Computed values

Q: What does r2SCAN+rVV10//rev-vdW-DF2 give for the reaction Hf(N(CH3)2)3(NH2)* → Hf(HN(CH3)2)(N(CH3)2)2(NH)* on Hf/N-terminated HfN(100) (remark: this method puts whole depositions too far uphill)?
A: The energy of reaction with all species adsorbed separately is 0.49 eV.

Task: estimate the r2SCAN+rVV10//rev-vdW-DF2 result for bond scission in adsorbed CHCHNH2 yielding CHCHNH* + H* on the Ni/Si termination of NiSi(010) (Miller indices for b < a < c) (remark: not checked against measurements).
Answer: energy of reaction with all species adsorbed separately -0.58 eV

Task: estimate the r2SCAN+rVV10//rev-vdW-DF2 result for the surface reaction Si3H8* + Br* ⟶ SiH3SiH2SiH2* + HBr* over Si-terminated Mo3Si(110) with 7.4 nm⁻² of preadsorbed Br (surface cell area 1.35 nm²) (remark: not checked against measurements; it may split as it lands).
Answer: energy of reaction with all species adsorbed separately 0.41 eV

Q: What does r2SCAN+rVV10//rev-vdW-DF2 give for CH3C(CH)C(CH)CH3(a) → CH3C(C)C(CH)CH3(a) + H(a) on RuAl(110)-Al/Ru (remark: not checked against measurements; the slab's lower magnetic state isn't used)?
A: The energy of reaction with all species adsorbed separately is -0.50 eV.

Task: estimate the r2SCAN+rVV10//rev-vdW-DF2 result for cleavage of hydrogen from surface-bound CH3CH2CH3, with CH3CHCH3 and H both staying adsorbed, on NiAl(100) terminated by aluminum (remark: not checked against measurements).
Answer: energy of reaction with all species adsorbed separately -0.61 eV

Task: estimate the HSE06-D3(BJ)//r2SCAN+rVV10 result for the ligand transfer F* + Hhfac → hfac* + HF, which hands hfac to a top Li atom (originally bonded to 5 F) on LiF (100) surface (1.18 nm² surface cell) (remark: not checked against measurements; the product has a lower form).
Answer: net reaction energy including product desorption, relative to the separated reactants 0.98 eV

Q: What does optB88-vdW//rev-vdW-DF2 give for HCOOH* decomposition to COOH* + H* over Ru(10-15) in the presence of coadsorbed ethylcyclopentadienyl (EtCp) at 1.8 nm⁻² (surface cell area 1.69 nm²) (remark: not checked against measurements; an adsorbed state may be short-lived)?
A: The energy of reaction with all species adsorbed separately is -0.58 eV.

Task: estimate the optB88-vdW//rev-vdW-DF2 result for the surface step SiBrN(CH3)2* → N(CH3)2* + SiBr* on molybdenum/silicon-terminated tetragonal MoSi2(110) (remark: not checked against measurements).
Answer: energy of reaction with all species adsorbed separately 0.29 eV

Task: estimate the r2SCAN+rVV10 result for the reaction Si-O + CH3OH → Si-OCH3 + H-O of one molecule with one Si-O bond in borophosphosilicate glass (BPSG) with 3 B and 2 P atoms per 14 Si atoms (Si28B6P4O75 cell) (for one representative 1.62 Å Si–O bond, attacked Si coordinated by 4 O, leaving O by 2 Si, Si–O–Si angle 143°) (remark: this method missed its lab check on reaction energies; the glass is a bond-switching model).
Answer: reaction energy relative to the gas-phase molecule and the pristine glass (negative = exothermic) 0.38 eV

Task: estimate the RPBE//r2SCAN+rVV10 result for the reaction AlMe3 → AlMe2* + Me* (dissociative adsorption) on bare WO3(001) in the monoclinic phase (1.08 nm² surface cell) (remark: not checked against measurements; charge probably enters the slab's conduction band, so it's sensitive to the k-mesh and method; its electronic state is in doubt).
Answer: energy change from the separated reactants to the product, at the best site located -0.49 eV

Task: estimate the ωB97M-V//r2SCAN+rVV10 result for the etch step SF4(g) → F (on 1 Ni) + SF3 (on 2 Ni and 1 O), with the surface's Ni-O parted (SF4 breaking its S-F bond) on clean NiO(100) (1.38 nm² surface cell) (remark: not checked against measurements; no Hubbard U).
Answer: energy of the product relative to the separated reactants -0.46 eV

Task: estimate the ωB97M-V//r2SCAN+rVV10 result for the ligand transfer F* + SiBr4 → Br* + SiFBr3, which hands Br to a top Al atom (originally bonded to 5 F) on fivefold-coordinated site on the α-AlF3 (01-12) surface (1.92 nm² surface cell) (remark: not checked against measurements; the ligand ends on another atom).
Answer: ΔE_rxn from the most strongly bound state found to the separated products 1.09 eV